First-principles data

PdSnS4 (space group P2/m, No. 10), nanosheet, 2-layer stack
functional: LDA
ionization energy: 6.40 eV

HfFeIr2Co2Ga2 (space group P-4m2, No. 115), neutral hafnium on the iridium site, supercell size: 32 atoms
functional: PBEsol
mean outward NN displacement Δr around the defect: 0.040 Å
maximum change in position of a host atom: 0.178 Å

Cs2CuAuI6(100) surface (space group I4/mmm, No. 139), film 12.1 angstroms in thickness
functional: r2SCAN
theoretical lowest direct bandgap: 0.596 eV

HfW2RuO8(010) surface (space group Cmm2, No. 35), film 10.3 angstroms in thickness
functional: PBEsol
DOS within ~0.2 eV of EF: 0.465 states/eV per atom